DFT results

According to GGA-PBEsol, Sb3O4I (space group P4/mmm) has a mh* (harmonic average over directions) of 1.325 m_0, a Voigt–Reuss–Hill shear modulus of 40.18 GPa, a Hill Young's modulus EH of 102.0 GPa, a stiffness matrix element C11 of 156.6 GPa and a stiffness matrix element C12 of 86.92 GPa.
According to r²SCAN, Mo2InKO8 (space group P-3m1) (remark: doubtful) has a mh* (harmonic average over directions) of 2.865 m_0.
According to r²SCAN, Li6SbAs (space group P4/nmm) (2 + 2 superlattice) has a mh* (harmonic average over directions) of 0.339 m_0.
At the r²SCAN level, Cu2InAlSSe3 (space group P1) shows a mh* (harmonic average over directions) of 0.434 m_0.